Relaxed structures from a DFT study of the Ga vacancy at the Ga core of the Lomer edge dislocation in GaAs (F-43m)

They can include metastable forms and reference structures, such as a clean host or a free molecule. Learned potentials proposed many of the starting structures, and made any amorphous part.

The defect in the dipole's cell (As280Ga279, charge +1), relaxed in r2SCAN:
559
Lattice="19.9079 -20.1493 -2.0116 19.9108 20.1493 1.9971 0 0 16.0337" pbc="T T T"
As 10.657 -5.275 -0.053
Ga 19.943 -17.999 -0.006
As 22.037 -16.56 -0.007
As 18.069 -16.506 -0.006
Ga 24.43 -12.281 -0.009
Ga 20.437 -12.242 -0.009
Ga 16.545 -12.133 -0.005
Ga 12.633 -11.969 -0.005
As 26.512 -10.888 -0.011
As 22.454 -10.811 -0.009
As 10.619 -10.66 -0.006
As 14.638 -10.667 -0.006
As 18.529 -10.744 -0.01
Ga 8.673 -6.619 -0.03
Ga 12.603 -6.647 -0.013
Ga 16.495 -6.54 -0.019
Ga 20.382 -6.482 -0.006
Ga 24.386 -6.471 -0.01
Ga 28.474 -6.385 -0.011
Ga 32.583 -6.388 -0.012
As 6.724 -5.225 0.012
As 14.498 -5.19 -0.02
As 18.374 -5.044 -0.002
As 22.329 -5.03 -0.009
As 26.365 -4.978 -0.011
As 34.692 -4.983 -0.012
As 30.529 -4.861 -0.012
Ga 11.893 -1.287 -0.011
Ga 5.543 -0.816 0.01
Ga 15.703 -0.834 -0.008
Ga 1.53 -0.742 0.002
Ga 19.709 -0.747 -0.008
Ga 23.74 -0.7 -0.009
Ga 37.317 -0.699 -0.013
Ga 27.827 -0.62 -0.01
Ga 33.23 -0.62 -0.012
Ga 9.459 -1.159 0.059
As 19.548 -19.402 1.997
Ga 18.287 -15.088 1.998
Ga 22.251 -15.135 1.996
As 20.323 -13.664 1.997
As 24.342 -13.735 1.994
As 16.473 -13.508 2.001
Ga 22.459 -9.368 1.996
Ga 26.504 -9.398 1.993
Ga 10.62 -9.315 1.996
Ga 14.627 -9.315 1.994
Ga 18.528 -9.349 1.993
As 8.628 -7.975 1.98
As 12.623 -7.993 1.992
As 16.576 -7.915 1.988
As 20.477 -7.902 1.998
As 24.47 -7.932 1.994
As 28.517 -7.883 1.993
Ga 10.624 -4.019 2.002
Ga 14.401 -3.865 2.005
Ga 6.845 -3.848 2.008
Ga 18.177 -3.629 1.998
Ga 22.144 -3.599 1.995
Ga 26.231 -3.523 1.994
Ga 34.827 -3.525 1.992
Ga 30.529 -3.366 1.993
As 8.798 -2.502 2.003
As 12.454 -2.519 2.025
As 5.112 -2.212 2.007
As 16.127 -2.219 1.999
As 20.063 -2.15 1.997
As 24.07 -2.118 1.995
As 36.987 -2.12 1.991
As 28.231 -2.024 1.994
As 32.828 -2.025 1.992
Ga 8.178 1.923 2.012
Ga 13.047 1.914 2.003
Ga 4.046 2.105 2.007
Ga 17.19 2.09 1.996
Ga 21.203 2.146 1.996
Ga 25.137 2.209 1.996
Ga 35.921 2.21 1.991
Ga 28.796 2.687 1.995
Ga 32.261 2.686 1.993
As 10.611 3.101 2.002
As 6.233 3.473 2.004
As 14.996 3.453 1.998
As 19.105 3.578 1.996
As 23.077 3.642 1.997
As 26.774 3.939 1.995
As 34.282 3.939 1.994
As 30.528 4.285 1.995
Ga 8.6 7.714 1.999
Ga 12.632 7.701 1.993
Ga 16.697 7.834 1.984
Ga 20.702 7.891 1.993
Ga 24.603 8.016 1.994
Ga 28.517 8.18 1.993
As 10.619 9.231 1.997
As 14.627 9.247 1.994
As 18.678 9.312 1.99
As 22.609 9.393 1.994
As 26.512 9.484 1.993
Ga 24.637 13.581 1.999
Ga 16.759 13.668 1.998
Ga 20.763 13.661 1.999
As 18.818 15.114 1.998
As 22.779 15.105 2
Ga 19.944 -18 4.001
As 22.036 -16.56 4
As 18.069 -16.506 4.001
Ga 24.43 -12.282 3.998
Ga 20.433 -12.239 4.001
Ga 16.54 -12.126 4.004
Ga 12.631 -11.963 4.005
As 26.512 -10.888 3.998
As 22.453 -10.812 3.999
As 10.618 -10.652 4.006
As 14.634 -10.656 4.005
As 18.525 -10.738 4.003
Ga 8.639 -6.664 4.007
Ga 12.605 -6.664 4.005
Ga 16.511 -6.564 4.004
Ga 20.38 -6.478 4
Ga 24.387 -6.472 3.998
Ga 28.474 -6.385 3.997
Ga 32.583 -6.388 3.996
As 10.62 -5.354 4.008
As 6.73 -5.216 4.007
As 14.518 -5.226 4.005
As 18.369 -5.04 4
As 22.33 -5.03 3.999
As 26.365 -4.979 3.998
As 34.692 -4.983 3.996
As 30.53 -4.861 3.997
Ga 9.403 -1.226 4.007
Ga 11.836 -1.217 4.005
Ga 5.545 -0.813 4.007
Ga 15.693 -0.826 3.999
Ga 1.531 -0.742 4.008
Ga 19.707 -0.745 4
Ga 23.74 -0.699 3.999
Ga 37.318 -0.699 3.995
Ga 27.827 -0.621 3.998
Ga 33.231 -0.62 3.996
As 7.744 0.531 4.006
As 13.494 0.532 3.998
As 3.668 0.699 4.008
As 17.567 0.69 3.999
As 21.598 0.745 3.999
As 25.632 0.82 4
As 35.427 0.82 3.995
As 29.285 1.348 3.998
As 31.772 1.348 3.997
Ga 10.612 4.633 4.002
Ga 6.397 4.916 4.006
Ga 14.832 4.906 3.999
Ga 18.892 5.001 4
Ga 22.862 5.06 4.002
Ga 26.687 5.314 3.999
Ga 34.371 5.314 3.997
Ga 30.529 5.586 3.999
As 8.579 6.211 4.004
As 12.65 6.202 4.002
As 16.798 6.398 4.001
As 20.818 6.474 4.001
As 24.675 6.645 4.002
As 28.521 6.849 3.999
As 32.536 6.849 3.999
Ga 10.62 10.736 4.003
Ga 14.64 10.737 4.002
Ga 18.675 10.757 4.002
Ga 22.61 10.785 4.001
Ga 26.534 10.843 3.988
As 16.674 12.205 4.002
As 20.661 12.234 4.002
As 24.564 12.218 4.003
As 12.632 12.262 4.003
Ga 19.004 16.548 4.002
Ga 22.972 16.521 4.002
As 21.086 18 4.002
As 19.548 -19.402 6.005
Ga 18.286 -15.088 6.005
Ga 22.25 -15.134 6.003
As 20.322 -13.664 6.005
As 24.341 -13.735 6.002
As 16.473 -13.508 6.006
Ga 22.46 -9.369 6.003
Ga 26.503 -9.398 6.002
Ga 10.621 -9.314 6.015
Ga 14.627 -9.315 6.015
Ga 18.528 -9.349 6.013
As 8.63 -7.972 6.035
As 12.624 -7.991 6.02
As 16.576 -7.915 6.02
As 20.478 -7.902 6.003
As 24.469 -7.932 6.003
As 28.516 -7.882 6.002
Ga 10.626 -4.017 6.013
Ga 14.402 -3.863 6.005
Ga 6.845 -3.847 6.006
Ga 18.178 -3.629 6.002
Ga 22.144 -3.599 6.003
Ga 26.231 -3.523 6.002
Ga 34.827 -3.525 6
Ga 30.529 -3.365 6.001
As 8.798 -2.502 6.011
As 12.455 -2.516 5.987
As 5.112 -2.212 6.007
As 16.128 -2.218 6
As 20.063 -2.15 6.003
As 24.07 -2.118 6.003
As 36.988 -2.12 5.999
As 28.231 -2.024 6.002
As 32.828 -2.025 6
Ga 8.177 1.924 5.998
Ga 13.048 1.918 5.989
Ga 4.046 2.105 6.009
Ga 17.191 2.091 6.002
Ga 21.203 2.145 6.003
Ga 25.138 2.209 6.004
Ga 35.921 2.21 5.999
Ga 28.796 2.687 6.002
Ga 32.261 2.686 6.001
As 10.611 3.102 6.003
As 6.233 3.473 6.008
As 14.998 3.455 6.001
As 19.105 3.579 6.005
As 23.077 3.641 6.004
As 26.775 3.94 6.003
As 34.282 3.939 6.001
As 30.528 4.284 6.002
Ga 8.6 7.714 6.009
Ga 12.632 7.701 6.011
Ga 16.698 7.835 6.018
Ga 20.704 7.891 6.008
Ga 24.614 8.03 6.004
Ga 28.517 8.185 6.003
As 10.619 9.231 6.01
As 14.628 9.247 6.01
As 18.68 9.313 6.014
As 22.611 9.394 6.006
As 26.524 9.506 6.005
Ga 24.644 13.592 6.005
Ga 16.76 13.669 6.007
Ga 20.765 13.662 6.005
As 18.818 15.115 6.006
As 22.778 15.107 6.005
Ga 19.943 -18 8.008
As 22.037 -16.56 8.007
As 18.069 -16.506 8.009
Ga 24.431 -12.284 8.007
Ga 20.437 -12.243 8.011
Ga 16.545 -12.134 8.012
Ga 12.633 -11.97 8.014
As 26.512 -10.889 8.006
As 22.454 -10.812 8.008
As 10.619 -10.66 8.017
As 14.638 -10.668 8.013
As 18.529 -10.744 8.015
Ga 8.678 -6.614 8.046
Ga 12.604 -6.644 8.025
Ga 16.495 -6.538 8.027
Ga 20.383 -6.482 8.005
Ga 24.387 -6.471 8.007
Ga 28.474 -6.384 8.006
Ga 32.582 -6.387 8.005
As 6.726 -5.223 8.003
As 14.498 -5.187 8.03
As 18.375 -5.044 8.002
As 22.329 -5.03 8.007
As 26.365 -4.978 8.006
As 34.692 -4.982 8.004
As 30.529 -4.86 8.005
Ga 11.891 -1.273 8.014
Ga 9.457 -1.157 7.955
Ga 5.542 -0.816 8.005
Ga 15.704 -0.833 8.005
Ga 1.53 -0.742 8.014
Ga 19.709 -0.748 8.008
Ga 23.74 -0.7 8.007
Ga 37.317 -0.699 8.002
Ga 27.827 -0.621 8.006
Ga 33.23 -0.62 8.004
As 7.74 0.538 8.001
As 13.507 0.523 7.973
As 3.669 0.699 8.014
As 17.572 0.689 8.004
As 21.599 0.745 8.007
As 25.631 0.82 8.008
As 35.427 0.82 8.003
As 29.285 1.348 8.006
As 31.771 1.348 8.005
Ga 10.61 4.62 8.011
Ga 14.801 4.845 8.035
Ga 6.396 4.918 8.011
Ga 18.881 4.991 8.014
Ga 22.857 5.058 8.008
Ga 26.684 5.313 8.007
Ga 34.371 5.314 8.005
Ga 30.528 5.585 8.005
As 8.579 6.207 8.013
As 12.646 6.188 8.017
As 16.772 6.364 8.028
As 20.81 6.467 8.013
As 24.672 6.643 8.005
As 28.52 6.848 8.006
As 32.535 6.849 8.004
Ga 10.619 10.738 8.013
Ga 14.639 10.74 8.014
Ga 18.681 10.766 8.013
Ga 22.612 10.787 8.01
Ga 26.536 10.846 8.021
As 16.675 12.207 8.012
As 20.665 12.239 8.011
As 24.566 12.219 8.007
As 12.632 12.263 8.013
Ga 19.004 16.548 8.01
Ga 22.972 16.522 8.008
As 21.086 18 8.009
As 10.661 -5.267 8.074
As 8.8 -2.534 9.923
As 19.541 -19.4 10.014
Ga 18.288 -15.09 10.014
Ga 22.253 -15.137 10.013
As 20.325 -13.668 10.014
As 24.343 -13.738 10.012
As 16.474 -13.512 10.016
Ga 22.459 -9.368 10.012
Ga 26.503 -9.398 10.01
Ga 10.627 -9.319 10.022
Ga 14.632 -9.322 10.016
Ga 18.528 -9.346 10.018
As 8.622 -7.994 10.021
As 12.632 -8 10.02
As 16.575 -7.913 10.024
As 20.478 -7.9 10.012
As 24.469 -7.932 10.011
As 28.515 -7.882 10.01
Ga 6.815 -3.88 10.007
Ga 14.329 -3.773 10.013
Ga 18.191 -3.646 10.005
Ga 22.145 -3.599 10.012
Ga 26.231 -3.522 10.011
Ga 34.827 -3.525 10.008
Ga 30.529 -3.365 10.01
As 5.11 -2.213 10.011
As 16.156 -2.237 9.996
As 20.064 -2.152 10.011
As 24.07 -2.118 10.011
As 36.987 -2.119 10.007
As 28.23 -2.023 10.011
As 32.828 -2.024 10.008
Ga 8.201 1.948 9.969
Ga 4.049 2.107 10.011
Ga 17.173 2.068 10.017
Ga 21.195 2.141 10.012
Ga 25.133 2.208 10.012
Ga 35.92 2.21 10.007
Ga 28.794 2.686 10.01
Ga 32.259 2.686 10.009
As 10.605 3.078 10.014
As 6.236 3.473 10.015
As 19.09 3.565 10.017
As 23.071 3.639 10.012
As 26.771 3.938 10.01
As 34.281 3.939 10.008
As 30.527 4.284 10.009
Ga 8.599 7.713 10.016
Ga 12.628 7.697 10.02
Ga 16.699 7.837 10.018
Ga 20.701 7.892 10.015
Ga 24.603 8.016 10.012
Ga 28.517 8.179 10.013
As 10.618 9.231 10.017
As 14.625 9.245 10.017
As 18.679 9.315 10.017
As 22.609 9.394 10.013
As 26.512 9.484 10.014
Ga 24.639 13.583 10.011
Ga 16.76 13.67 10.016
Ga 20.766 13.664 10.014
As 18.818 15.116 10.014
As 22.781 15.107 10.011
Ga 10.727 -3.914 10.119
Ga 13.006 1.724 10.06
As 14.946 3.359 10.053
As 12.475 -2.263 10.162
Ga 19.943 -18.001 12.02
As 22.037 -16.561 12.018
As 18.069 -16.507 12.018
Ga 24.431 -12.283 12.016
Ga 20.437 -12.243 12.018
Ga 16.544 -12.134 12.02
Ga 12.635 -11.972 12.021
As 26.512 -10.889 12.014
As 22.455 -10.812 12.016
As 10.619 -10.665 12.022
As 14.639 -10.668 12.02
As 18.53 -10.745 12.019
Ga 8.642 -6.654 12.023
Ga 12.641 -6.653 12.021
Ga 16.482 -6.526 12.02
Ga 20.38 -6.48 12.017
Ga 24.386 -6.471 12.015
Ga 28.473 -6.384 12.014
Ga 32.582 -6.386 12.012
As 10.645 -5.348 12.025
As 6.726 -5.218 12.024
As 14.5 -5.154 12.023
As 18.372 -5.042 12.017
As 22.328 -5.03 12.016
As 26.364 -4.978 12.015
As 34.692 -4.981 12.012
As 30.529 -4.86 12.014
Ga 8.772 -1.458 12.027
Ga 15.68 -0.908 12.014
Ga 5.476 -0.828 12.024
Ga 19.687 -0.756 12.016
Ga 1.516 -0.747 12.025
Ga 23.731 -0.701 12.016
Ga 37.314 -0.699 12.011
Ga 27.824 -0.62 12.015
Ga 33.229 -0.62 12.013
As 13.308 0.082 12
As 7.694 0.633 12.024
As 3.643 0.716 12.025
As 17.525 0.664 12.016
As 21.58 0.74 12.015
As 25.624 0.819 12.016
As 35.424 0.821 12.011
As 29.282 1.348 12.014
As 31.769 1.347 12.014
Ga 10.597 4.611 12.019
Ga 6.4 4.914 12.023
Ga 14.812 4.855 12.018
Ga 18.881 4.992 12.017
Ga 22.854 5.054 12.017
Ga 26.682 5.31 12.015
Ga 34.372 5.311 12.013
Ga 30.528 5.582 12.015
As 8.578 6.207 12.021
As 12.642 6.18 12.019
As 16.777 6.371 12.018
As 20.809 6.467 12.018
As 24.668 6.637 12.016
As 28.519 6.843 12.015
As 32.536 6.844 12.014
Ga 10.618 10.738 12.02
Ga 14.638 10.74 12.019
Ga 18.679 10.766 12.019
Ga 22.609 10.786 12.018
Ga 26.525 10.832 12.016
As 16.674 12.208 12.019
As 20.664 12.239 12.018
As 24.564 12.218 12.017
As 12.631 12.264 12.02
Ga 19.003 16.547 12.018
Ga 22.967 16.516 12.015
As 21.085 18 12.016
Ga 10.725 -3.923 13.939
As 12.466 -2.273 13.874
As 19.548 -19.402 14.024
Ga 18.288 -15.09 14.023
Ga 22.251 -15.136 14.023
As 20.324 -13.666 14.021
As 24.341 -13.734 14.021
As 16.474 -13.511 14.024
Ga 22.459 -9.368 14.02
Ga 26.503 -9.397 14.018
Ga 10.627 -9.319 14.022
Ga 14.632 -9.321 14.025
Ga 18.528 -9.346 14.02
As 8.622 -7.994 14.025
As 12.632 -7.999 14.023
As 16.575 -7.913 14.015
As 20.478 -7.9 14.022
As 24.469 -7.932 14.019
As 28.516 -7.882 14.018
Ga 6.812 -3.882 14.042
Ga 14.321 -3.775 14.034
Ga 18.187 -3.645 14.028
Ga 22.144 -3.599 14.02
Ga 26.231 -3.522 14.019
Ga 34.826 -3.525 14.017
Ga 30.529 -3.365 14.018
As 5.108 -2.213 14.038
As 16.15 -2.239 14.035
As 20.062 -2.152 14.022
As 24.069 -2.118 14.02
As 36.987 -2.119 14.016
As 28.23 -2.023 14.019
As 32.828 -2.024 14.018
Ga 13 1.713 13.963
Ga 4.049 2.107 14.039
Ga 17.172 2.068 14.015
Ga 21.194 2.14 14.019
Ga 25.132 2.207 14.021
Ga 35.92 2.209 14.016
Ga 28.793 2.686 14.019
Ga 32.259 2.685 14.018
As 10.603 3.077 14.023
As 14.941 3.354 13.979
As 6.235 3.474 14.031
As 19.089 3.564 14.017
As 23.069 3.637 14.02
As 26.771 3.937 14.019
As 34.281 3.938 14.018
As 30.527 4.283 14.019
Ga 8.599 7.713 14.026
Ga 12.627 7.697 14.018
Ga 16.699 7.837 14.018
Ga 20.7 7.891 14.021
Ga 24.603 8.016 14.02
Ga 28.516 8.177 14.019
As 10.617 9.231 14.023
As 14.625 9.245 14.021
As 18.678 9.315 14.021
As 22.608 9.392 14.02
As 26.512 9.485 14.02
Ga 24.636 13.585 14.021
Ga 16.759 13.67 14.023
Ga 20.764 13.663 14.022
As 18.818 15.116 14.023
As 22.778 15.108 14.022
As 8.798 -2.54 14.128
Ga 8.2 1.948 14.077
As 7.742 0.536 16.045
As 3.669 0.699 16.036
As 17.571 0.688 16.028
As 21.598 0.745 16.025
As 25.631 0.82 16.025
As 35.427 0.821 16.021
As 29.285 1.348 16.024
As 31.771 1.348 16.023
Ga 10.609 4.619 16.028
Ga 14.799 4.841 15.998
Ga 6.396 4.918 16.035
Ga 18.88 4.991 16.02
Ga 22.854 5.054 16.024
Ga 26.682 5.31 16.024
Ga 34.372 5.311 16.022
Ga 30.528 5.583 16.023
As 8.579 6.206 16.028
As 12.645 6.187 16.02
As 16.77 6.363 16.007
As 20.809 6.466 16.023
As 24.668 6.637 16.023
As 28.518 6.844 16.023
As 32.536 6.844 16.022
Ga 10.618 10.738 16.027
Ga 14.638 10.74 16.024
Ga 18.68 10.766 16.024
Ga 22.61 10.786 16.024
Ga 26.525 10.832 16.024
As 16.674 12.207 16.026
As 20.664 12.239 16.026
As 24.564 12.218 16.025
As 12.631 12.264 16.027
Ga 19.002 16.546 16.028
Ga 22.965 16.515 16.029
As 21.084 18 16.029
As 13.504 0.515 16.052
